{"formula": "CaMg2CrN4", "sg": "Pmn21, orthorhombic", "xc": "r²SCAN", "Ca rms displacement from equilibrium along a, ⟨u_a²⟩^(1/2), at 298 K [angstrom]": 0.086, "u_rms(Ca) along b at 298 K [angstrom]": 0.096, "root-mean-square displacement of calcium along the c axis at 298 K [angstrom]": 0.094, "Mg rms displacement from equilibrium along a, ⟨u_a²⟩^(1/2), at 298 K [angstrom]": 0.079, "u_rms(Mg) along b at 298 K [angstrom]": 0.081, "root-mean-square displacement of magnesium along the c axis at 298 K [angstrom]": 0.090}
{"formula": "SrMgGe", "sg": "P4/nmm", "case": "at 300 K", "xc": "r²SCAN", "frequency at 50% cumulative lattice thermal conductivity for 100 nm grains [cm^-1]": 82, "frequency at 90% cumulative lattice thermal conductivity for 100 nm grains [cm^-1]": 143}